Computed values

| crystal | symmetry | measured | functional | calculated band gap [eV] |
|---|---|---|---|---|
| Sn2Si | P3m1 | - | rSCAN | 0.00 |
| Ba4HfZr3O12 | Im-3m | - | HSE06@PBE | 5.16 |
| K2Mg3Ga3 | R3m | - | DFT (PBEsol) | 0.00 |
| BaTiS3 | P4mm | BaTiS3 (hexagonal, P63cm): band gap = 0.3 eV (approximate value) | HSE03 | 0.15 |